transition-state theory on r2SCAN+rVV10 (no better than guessing on published processes) predicts that the initial uptake of HfCl4 after the inhibitor (dimethylamino)trimethylsilane (100 Pa; a layer with a one-molecule gap in each cell wherever it stays) on clean ruthenium (0001) versus OH-terminated amorphous HfO₂ (6.7 OH/nm²) (partial pressure of the precursor: 10 Pa) (remark: this method missed its lab check on sticking probabilities; first steps on ideal surfaces, not a film's selectivity; one patch of a glass that a learned potential made; this approach missed its lab check on selectivity; uptake on HfO2 may be too high; uptake on Ru(0001) may be too high) has a log10 of the uptake selectivity for Ru(0001) over HfO₂ (ratio of rates) at 150 °C of 0.0 and a log10 of the uptake selectivity for Ru(0001) over HfO₂ (ratio of rates) at 250 °C of 0.0.